Simulation summary

Compound, Symmetry, Case, Method, Remark, Result, experiment
MgZnHfO4, Imma, at 300 K, r²SCAN, -, lattice thermal conductivity 12 W/(m K); isotopically pure lattice thermal conductivity 12 W/(m K); lattice thermal conductivity in 100 nm grains 6.0 W/(m K); lattice thermal diffusivity 4.3 mm²/s; isochoric heat capacity 2.76 MJ/(m³ K); heat capacity weighted anharmonic linewidth percent of frequency 2.0, -
BaErCuSe3, Cmcm, at 600 K, r2SCAN+rVV10, -, lattice thermal conductivity (a) 1.7 W/(m K); lattice thermal conductivity (b) 0.82 W/(m K); lattice thermal conductivity (c) 0.95 W/(m K), -
high-pressure UO3, -, at 600 K, r²SCAN, -, lattice thermal conductivity (a) 2.3 W/(m K); lattice thermal conductivity (b) 2.4 W/(m K); lattice thermal conductivity (c) 1.6 W/(m K), -
Ca3GeO4Cl2, Pnma, at 300 K, r²SCAN, -, lattice thermal conductivity 1.3 W/(m K); isotopically pure lattice thermal conductivity 1.3 W/(m K); lattice thermal conductivity in 100 nm grains 1.2 W/(m K); lattice thermal diffusivity 0.66 mm²/s; isochoric heat capacity 1.99 MJ/(m³ K); heat capacity weighted anharmonic linewidth percent of frequency 4.3, -
HfTi3O8, P-1, at 600 K, r²SCAN, -, lattice thermal conductivity 2.6 W/(m K); isotopically pure lattice thermal conductivity 2.6 W/(m K); lattice thermal conductivity in 100 nm grains 2.5 W/(m K); lattice thermal diffusivity 0.70 mm²/s; isochoric heat capacity 3.71 MJ/(m³ K); heat capacity weighted anharmonic linewidth percent of frequency 6.7, -
BaIn2O4, P21/m, at 600 K, r²SCAN, -, lattice thermal conductivity (a) 3.7 W/(m K); lattice thermal conductivity (b) 3.1 W/(m K); lattice thermal conductivity (c) 2.1 W/(m K), -
Sr3WO6, P21/c, at 300 K, r²SCAN, -, lattice thermal conductivity 1.7 W/(m K); isotopically pure lattice thermal conductivity 1.7 W/(m K); lattice thermal conductivity in 100 nm grains 1.5 W/(m K); lattice thermal diffusivity 0.73 mm²/s; isochoric heat capacity 2.29 MJ/(m³ K); heat capacity weighted anharmonic linewidth percent of frequency 5.0, -
GaAlSbAs, R3m, at 600 K, r2SCAN+rVV10, -, lattice thermal conductivity 12 W/(m K); isotopically pure lattice thermal conductivity 12 W/(m K); lattice thermal conductivity in 100 nm grains 6.4 W/(m K); lattice thermal diffusivity 7.8 mm²/s; isochoric heat capacity 1.57 MJ/(m³ K); heat capacity weighted anharmonic linewidth percent of frequency 1.1, -
Sr3SbN, P63/mmc, at 600 K, r2SCAN+rVV10, -, lattice thermal conductivity (a) 0.77 W/(m K); lattice thermal conductivity (b) 0.77 W/(m K); lattice thermal conductivity (c) 2.7 W/(m K), -
NiB, Cmcm, at 600 K, r²SCAN, "metallic, and in good metals electrons carry most of the heat; by r2SCAN, their part is 75 W/(m K) at 300 K; the lattice part leaves out scattering by electrons, so may be too high", lattice thermal conductivity 10 W/(m K); isotopically pure lattice thermal conductivity 10 W/(m K); lattice thermal conductivity in 100 nm grains 7.5 W/(m K); lattice thermal diffusivity 2.1 mm²/s; isochoric heat capacity 4.81 MJ/(m³ K); heat capacity weighted anharmonic linewidth percent of frequency 2.5, -
TlDySe2, R-3m, at 300 K, r2SCAN+rVV10, -, lattice thermal conductivity 1.6 W/(m K); isotopically pure lattice thermal conductivity 1.6 W/(m K); lattice thermal conductivity in 100 nm grains 1.2 W/(m K); lattice thermal diffusivity 1.1 mm²/s; isochoric heat capacity 1.43 MJ/(m³ K); heat capacity weighted anharmonic linewidth percent of frequency 2.5, -
6H-perovskite Ba3ZrIr2O9, -, at 300 K, r²SCAN, -, lattice thermal conductivity 4.6 W/(m K); isotopically pure lattice thermal conductivity 4.7 W/(m K); lattice thermal conductivity in 100 nm grains 3.2 W/(m K); lattice thermal diffusivity 1.9 mm²/s; isochoric heat capacity 2.41 MJ/(m³ K); heat capacity weighted anharmonic linewidth percent of frequency 1.4, -
BaCaMnTe3, Pnma, at 300 K, r2SCAN+rVV10, -, lattice thermal conductivity (a) 0.83 W/(m K); lattice thermal conductivity (b) 1.1 W/(m K); lattice thermal conductivity (c) 0.72 W/(m K), -
B2SO6, Ibam, at 300 K, r²SCAN, -, lattice thermal conductivity 8.6 W/(m K); isotopically pure lattice thermal conductivity 8.6 W/(m K); lattice thermal conductivity in 100 nm grains 6.8 W/(m K); lattice thermal diffusivity 3.7 mm²/s; isochoric heat capacity 2.30 MJ/(m³ K); heat capacity weighted anharmonic linewidth percent of frequency 3.5, -
defect chalcopyrite HgGa2S4, I-4, at 600 K, r²SCAN, -, lattice thermal conductivity 1.1 W/(m K); isotopically pure lattice thermal conductivity 1.1 W/(m K); lattice thermal conductivity in 100 nm grains 0.76 W/(m K); lattice thermal diffusivity 0.63 mm²/s; isochoric heat capacity 1.76 MJ/(m³ K); heat capacity weighted anharmonic linewidth percent of frequency 4.6, -
K2Cd2OSe2, C2/m, at 300 K, r2SCAN+rVV10, -, lattice thermal conductivity 1.2 W/(m K); isotopically pure lattice thermal conductivity 1.3 W/(m K); lattice thermal conductivity in 100 nm grains 0.96 W/(m K); lattice thermal diffusivity 0.79 mm²/s; isochoric heat capacity 1.59 MJ/(m³ K); heat capacity weighted anharmonic linewidth percent of frequency 5.4, -
Sr4SiP4, P42/nmc, at 300 K, r2SCAN+rVV10, -, lattice thermal conductivity 4.3 W/(m K); isotopically pure lattice thermal conductivity 4.3 W/(m K); lattice thermal conductivity in 100 nm grains 2.2 W/(m K); lattice thermal diffusivity 3.0 mm²/s; isochoric heat capacity 1.44 MJ/(m³ K); heat capacity weighted anharmonic linewidth percent of frequency 2.1, -
BaAlSi4O3N5, Cmc21, at 300 K, r²SCAN, -, lattice thermal conductivity 2.9 W/(m K); isotopically pure lattice thermal conductivity 3.0 W/(m K); lattice thermal conductivity in 100 nm grains 2.8 W/(m K); lattice thermal diffusivity 1.5 mm²/s; isochoric heat capacity 1.93 MJ/(m³ K); heat capacity weighted anharmonic linewidth percent of frequency 2.3, -
InGa3Sb4, P-43m, at 600 K, r2SCAN+rVV10, -, lattice thermal conductivity 7.3 W/(m K); isotopically pure lattice thermal conductivity 7.3 W/(m K); lattice thermal conductivity in 100 nm grains 3.8 W/(m K); lattice thermal diffusivity 5.3 mm²/s; isochoric heat capacity 1.37 MJ/(m³ K); heat capacity weighted anharmonic linewidth percent of frequency 1.5, -
ZnSnAs2, P-4m2, at 300 K, r2SCAN+rVV10, -, lattice thermal conductivity 21 W/(m K); isotopically pure lattice thermal conductivity 22 W/(m K); lattice thermal conductivity in 100 nm grains 8.2 W/(m K); lattice thermal diffusivity 14 mm²/s; isochoric heat capacity 1.57 MJ/(m³ K); heat capacity weighted anharmonic linewidth percent of frequency 1.1, "ZnSnAs2 (chalcopyrite, I-42d): thermal conductivity 15 W/(m K) (300 K)"
Sr3SnSe4, Pmm2, at 300 K, r2SCAN+rVV10, -, lattice thermal conductivity (a) 4.0 W/(m K); lattice thermal conductivity (b) 2.0 W/(m K); lattice thermal conductivity (c) 3.5 W/(m K), -
Mg4VO5, I4/m, at 300 K, r2SCAN+U, -, lattice thermal conductivity (a) 33 W/(m K); lattice thermal conductivity (b) 33 W/(m K); lattice thermal conductivity (c) 34 W/(m K), -
Sr3P2, I-42d, at 300 K, r2SCAN+rVV10, -, lattice thermal conductivity 1.4 W/(m K); isotopically pure lattice thermal conductivity 1.4 W/(m K); lattice thermal conductivity in 100 nm grains 1.0 W/(m K); lattice thermal diffusivity 1.0 mm²/s; isochoric heat capacity 1.31 MJ/(m³ K); heat capacity weighted anharmonic linewidth percent of frequency 2.7, -
YBO3, P-1, at 300 K, r²SCAN, -, lattice thermal conductivity 3.5 W/(m K); isotopically pure lattice thermal conductivity 3.5 W/(m K); lattice thermal conductivity in 100 nm grains 2.8 W/(m K); lattice thermal diffusivity 1.4 mm²/s; isochoric heat capacity 2.42 MJ/(m³ K); heat capacity weighted anharmonic linewidth percent of frequency 2.4, -